First-principles data

Crystal  Space group  System  Method  Remark  Result  observed
cubic triiron tetraoxide  -  uniaxial strain ∥ [001]: -2%  DFT-LDA  -  total magnetic moment per atom 0.57 Bohr magnetons per atom  unstrained Fe3O4 (magnetite, Fd-3m): saturation moment per atom 0.586 μB (0 K)
HfZrTiO<sub>6</sub>  P3m1  -  DFT (PBEsol)  doubtful: it includes the strain energy of another functional's geometry  formation energy per atom -3.30 eV/atom  -
W<sub>2</sub>Mo<sub>2</sub>Se<sub>7</sub>Te  P3m1  (0001)-plane biaxial strain: -1.5%  PBE+D3(BJ)  -  atomic volume 19.8 Å³ per atom  -
ZnPbPSb  I2<sub>1</sub>2<sub>1</sub>2<sub>1</sub>  -  DFT (PBE)  -  formation energy per atom 0.05 eV/atom  -